First-principles data

orthorhombic CsTlBrF₂ (Imm2), [001] axis strained by +2%, remaining dimensions unchanged by GLLB-SC → computed E_g^dir 3.928 eV
HgSiCS (P3m1) by GW (G0W0@PBE) (remark: doubtful: the step to a band edge, which was taken from another method's bands, may not hold here) → computed E_g^dir 0.909 eV
GaAs by PBEsol → computed E_g^dir 0.426 eV [experiment: band gap = 1.43 eV (zincblende)]
SnZnSe2 (P3m1) by revPBE → computed E_g^dir 1.088 eV